Calculated properties

r2SCAN meta-GGA gives a substitutional nickel impurity at the nitrogen site (Ni_N) in Nb₂N (niobium nitride) (space group #162) (the lowest of the inequivalent sites) a Bader charge on Ni of -1.52 e, a magnetic moment on the Ni atom of 0.0 Bohr magnetons, a relaxation volume ΔV_rel of 11.8 Å^3 and a nearest Ni–Nb separation of 2.35 Å.
DFT (PBEsol) gives Sn_5/graphene (unreacted with the surface) (remark: the same calculation in r2SCAN+rVV10 missed its lab check) an energy of the heaped or upright form less the flat-lying form of -1.08 eV.
DFT (PBEsol) predicts that an asymmetric 90-degree grain boundary with boundary planes (7̄ 4̄ 5) and (1 2̄ 1) in theta-phase CuAl₂ (remark: not checked against measurements) has an E_GB of 0.46 J/m^2.
HSE06 hybrid DFT predicts that oxygen vacancy with incorporated nitrogen near the interface between amorphous Al₂O₃ and the amorphous InGaZnO₄ beneath it (2.0 Å into the amorphous Al2O3 from interface 1) (remark: one site in one model) has a total spin magnetization in charge state +2 of 1 Bohr magnetons, a N–O bond length, the shortest bond of the N atom, in charge state +2 of 1.336 Å, an IAO charge of the N atom, charge state +2 of -0.37 e and a max. Hirshfeld spin per atom (N, q = +2) of 0.58 Bohr magnetons.
r2SCAN meta-GGA predicts that substitutional Cl on the Al site at the Σ5(210)[001] symmetric tilt grain boundary of CsCl-type NiAl (2.73 solute atoms per nm²) has a nearest-neighbour Cl–Ni spacing (minimum) of 2.23 Å, a QTAIM (Bader) atomic charge of the Cl solute of -0.63 e and a change in grain boundary normal expansion with respect to the clean boundary of 0.12 Å.
rev-vdW-DF2//r²SCAN+rVV10 predicts that the reaction Mn(TMEDA)* + 2 Cl* → Mn vacancy + MnCl2(TMEDA)(g) (TMEDA = tetramethylethylenediamine) at a top Mn atom (originally bonded to 5 Cl) on (101̄4) facet of MnCl₂ (1.58 nm² cell) (remark: not checked against measurements) has an E_des of the etch product of 1.88 eV.
PBEsol on HSE06 geometries gives a substitutional manganese impurity (Mn_Si) in diamond cubic Si (space group #227) (charge 0, spin 3/2, about C3v symmetry, nucleus: Si with 4 Si at 2.36 to 2.37 Å, 5.94 Å from the atom with the most spin, mean of 6 alike) (remark: may be spin-contaminated) a site spin magnetisation (Voronoi-cell integration) of -0.014 electrons.
TASK gives an O vacancy near the interface of HfO2 on Si(001) (2.7 Å into the amorphous HfO2 from interface 1, the upper (001) face of Si against HfO2, at a site bonded to 3 Hf) (remark: one site in one model; one charge is only metastable; the same calculation in HSE06 missed its lab check) a Fermi energy relative to the Si VBM at which charge states +1 and 0 are equally stable of 1.28 eV.
rev-vdW-DF2 predicts that substrate-free 1L 2H-MoTe₂ with one H adatom (remark: the same atoms are lower as another defect; not checked against measurements) has a defect formation energy in the neutral charge state, with the chemical potential set by H₂ gas of 1.59 eV.
LDA on r²SCAN+rVV10 geometries predicts that (111)-oriented polar orthorhombic Hf₀.₅Zr₀.₅O₂ (space group Pca2_1) between short-circuited (0001)-oriented ruthenium electrodes (6 cation planes thick, ordered alloy, hcp Ru strained to fit the film, abrupt single-domain model, polarization counted from cubic fluorite, polarized from bottom to top, with one added H atom just above cation plane 4 from the bottom (by its place in the cubic fluorite), one per 45 Å², neutral cell) (remark: not checked against measurements) has a formation energy of the added H (relative to H2 at 0 K, uncorrected) of 0.42 eV.
r²SCAN+rVV10 predicts that the reaction Hf-O + H2O → Hf-OH + H-O of one molecule with one Hf-O bond in glassy HfAl₂O₅ (at one 2.07 Å bond picked for a low transition state, with the attacked Hf bonded to 7 O, and the leaving O to 2 Al and 1 Hf at angles of 103° and 104° to the bond) (remark: a learned potential made the glass; other bonds change too; the attacked bond doesn't fully break; includes a lasting rearrangement of the glass) has a zero-point correction to E_TS, with the free gas and the empty glass as reference of 0.00 eV and a zero-point energy correction to the reaction energy (relative to the free gas and the empty glass) of 0.12 eV.
CCSD(T)//ωB97X-D3(BJ) gives dissociative electron ionisation of isolated Pd(PF₃) (products: Pd⁺, PF₃, 2 e⁻) (remark: not checked against measurements) a thermodynamic energy threshold E_thr at 0 K of 10.29 eV.